Simulation summary

Task: estimate the PET-OMat-S+D3(BJ) (machine-learned potential) result for HgTe (Pnma, #62).
Answer: highest Γ-point phonon frequency of the simulation cell 146.8 cm^-1

Task: estimate the HSE result for Mg2Pt (Fm-3m, #225).
Answer: highest Γ-point phonon frequency of the simulation cell 298.9 cm^-1